DFT results

DFT-r2SCAN gives Ag₂ZnSnS₄ (silver zinc tin sulfide) [I-4] a hole polaron effective mass of 0.71 mₑ.

DFT-r2SCAN predicts that Cu₂BeSnSe₄ [I-4] has a hole polaron effective mass of 0.87 mₑ.

DFT-r2SCAN gives MgTiNi₂Sb₂ [I-42d] a hole polaron effective mass of 0.80 mₑ.

DFT-r2SCAN gives β-silicon nitride a hole polaron effective mass of 1.6 mₑ.